{"compound": "neptunium (Np)", "space_group": "P4/nmm", "system": "+3.6% biaxial (001) strain at constant perpendicular cell length", "method": "PBEsol", "remark": "without LO-TO splitting", "highest phonon wavenumber at q = 0 (without LO–TO splitting) [cm^-1]": 125}
{"compound": "TiRhCu4", "space_group": "F-43m", "method": "r2SCAN", "density [g/cc]": 8.942, "mean distance to the closest neighbouring atom [angstrom]": 2.503, "a [angstrom]": 6.700, "mean bond length between the Ti site and its 16 nearest neighbours [angstrom]": 2.809}
{"compound": "ZrPd2RuSi4", "space_group": "Pm", "method": "r2SCAN", "density [g/cc]": 6.861, "mean distance to the closest neighbouring atom [angstrom]": 2.434, "a [angstrom]": 5.808, "cell length b [angstrom]": 3.773, "cell length c [angstrom]": 5.838, "β angle of the conventional unit cell [degrees]": 101.7}
{"compound": "MnBi2AlO6", "space_group": "R3", "method": "PBEsol", "net magnetization [μ_B/atom]": 0.4}
{"compound": "HfSn2SSe5", "space_group": "P3m1", "system": "uniaxially strained by +1.5% along [1-100]", "method": "TASK", "calculated band gap [eV]": 1.4}
{"compound": "Ge4SSe2Te", "space_group": "Pm", "method": "LDA", "calculated lowest direct bandgap [eV]": 0.632}
{"compound": "Sc2Ru4GaIn", "space_group": "P4/mmm", "method": "WC", "calculated band gap [eV]": 0.0}
{"compound": "chalcopyrite CuBSe2", "system": "(100) plane strained biaxially by +0.5%", "method": "HSE06", "lowest photon energy hν with α ≥ 10 μm⁻¹ [eV]": 3.623, "optical reflectivity at a wavelength of 589 nm [%]": 23.09, "589 nm refractive index": 2.850, "k (589 nm)": 0.000, "193 nm refractive index": 2.076, "k (193 nm)": 1.794}